With r2SCAN+rVV10, we obtain for CsLi2Sb (space group #164) a cell volume per atom of 30 Å3/atom.